First-principles data

| Formula | Space group | Case | Method | Remark | Result |
|---|---|---|---|---|---|
| MgZnCo4S8 | F-43m | -2% biaxial strain in the (111) plane | r2SCAN | - | strain-induced change in total energy 9.506 meV per atom; avg. in-plane stress (+ = tension) -4.652 GPa |
| orthorhombic perovskite CaO3V | - | at 8 GPa | r2SCAN | - | volume 10.3 A^3/atom |
| V3Si5C8 | P3m1 | - | PBEsol | - | electronic density of states near the Fermi level (within about 0.4 eV) 0.442 states/eV per atom; largest on-site spin moment 0.188 μB |
| Ba8InN4 | #166 | - | BLYP | doubtful: the average over energy may be far from the value at the Fermi level itself, and can even change the other way | electronic density of states near the Fermi level (within about 0.4 eV) 0.532 states/eV per atom |
| AuCaO2 | #65 | - | SevenNet-0 (machine-learned potential) | - | ΔH_f -1.52 eV per atom |
| ordered Sn0.25Si0.75O2 | #71 | -0.75% uniaxial strain along [100] | r2SCAN | - | unit-cell parameter a 5.603 Å; length of lattice vector b 6.057 Å; cell length c 6.260 Å; calculated density 5.174 g/cm³; mean nearest-neighbor separation 1.793 Å; minimum first-shell distance around Si 1.751 Å |
| CsKSe | #129 | - | PBEsol | - | optical constant n at 193 nm 1.056; imaginary part of the refractive index at 193 nm 0.928; long-wavelength refractive index n_∞ averaged over polarisation directions 1.979; optical anisotropy Δn (n_e − n_o) 0.054 |
| Fe6GdGe6 | #63 | - | PBE+U | - | volume 14.3 A^3/atom |
| CuAu-type IrNb | - | +2% uniaxial strain along [001] | GW (G0W0 from PBEsol) | - | electronic density of states near the Fermi level (within about 0.2 eV) 0.833 states/eV per atom; average Fermi velocity 6.320 10⁵ m/s |
| C26H26Br2N2Se3 | #2 | - | OFR2 | doubtful: it includes the strain energy of another functional's geometry | ΔH_f 0.00 eV per atom |
| Cu5Ta | #12 | - | MACE-MPA-0 (machine-learned potential) | - | polycrystalline shear modulus in the Voigt-Reuss-Hill approximation 38.20 GPa; E_VRH 105.2 GPa; total-energy difference E − E_P4/mmm 43.07 meV per atom; isotropic Poisson ratio (VRH) 0.377; aggregate compressional wave velocity V_P 4.284 km s⁻¹; polycrystalline transverse sound velocity 1.901 km s⁻¹ |
| AgGaZr | #194 | - | PET-OMat-S (machine-learned potential) | without LO-TO splitting | top zone-centre optical mode 205 cm-1 |
| Ti2CoZn | P4/mmm | - | HSE06 | - | electronic density of states near the Fermi level (within about 0.2 eV) 0.638 states/eV per atom; average Fermi velocity 3.340 10⁵ m/s |
| Ag3F7Hf | #8 | +2.4% uniaxial strain along [100] | DD-r²SCANH | - | computed band gap 5.10 eV |
| AgO7S2Ta | #63 | +0.8% biaxial strain in the (100) plane | LAK | - | computed band gap 2.76 eV |
| GaSe4Sr2 | #14 | - | DD-r²SCANH | - | computed direct band gap 1.924 eV |